Computed values

[r²SCAN+SOC] InLa3Sn3 [No. 2], neutral V_La (7-fold site), 28-atom cell, chemical potentials of the pure elements (remark: doubtful: it includes the strain energy of another functional's geometry): formation energy = 2.95 eV
[OFR2] GaInSe3 [No. 12], Hg_Ga, on 1 of 6 sublattice sites (remark: doubtful: the moment doesn't fit the electron count, so bands are partly filled on this k-mesh): net spin moment of the cell = 0.549 μB, largest spin moment on one atom = 0.101 μB
[LDA] Pb7S3Se4 [No. 12], neutral Se_S (site 2 of 2), 42-atom cell, chemical potentials of the pure elements (remark: doubtful: it includes the strain energy of another functional's geometry): formation energy = 0.06 eV
[GGA-PBEsol] ordered In0.75Ga0.25P0.5As0.5 [No. 160], N_P (site 4 of 4), on 1 of 12 sublattice sites (remark: doubtful: it relaxed to a cell whose proportions differ from the given one's by over 8%): calculated gap between filled and empty levels = 0.000 eV
[MACE-MPA-0 (machine-learned potential)] As2Ga5InP4 [No. 8], neutral As_P (site 3 of 4), 36-atom cell, chemical potentials of the pure elements: formation energy = 0.09 eV
[optB88-vdW] CrW2, film with its surfaces parallel to the (101) planes, ≈12-Å-thick layer, film plane {310} in the underlying cubic frame, outermost W exchanged for Mo: density of states within about 0.2 eV of the Fermi level = 0.783 states/eV per atom
[r²SCAN+D3(BJ)] TaNi2Te2 [Pnma], sheet, 1 layer: work function = 4.42 eV
[GGA-PBEsol] PdCu2 [I4/mmm], (001) surface, 4.5 Å film: density of states within about 0.2 eV of the Fermi level = 0.456 states/eV per atom
[r²SCAN+D3(BJ)] ordered Ta2CSe1.5S0.5 [No. 6]: formation energy = -0.98 eV/atom
[PET-OMat-S (machine-learned potential)] L12 Fe3Pt [No. 221], Li_Fe, on 1 of 24 sublattice sites: substitution energy = -0.15 eV
[HISS] BiSbTe3 [Pmn21], sheet, 1 layer: calculated band gap = 1.44 eV
[PET-MAD-S 1.6+D3(BJ) (machine-learned potential)] Br2ClCs3 [No. 164]: shear modulus (Hill average) = 5.70 GPa, Young's modulus (Hill average) = 14.92 GPa, elastic constant C11 = 20.62 GPa, elastic constant C12 = 7.09 GPa, elastic constant C13 = 11.21 GPa, elastic constant C33 = 16.06 GPa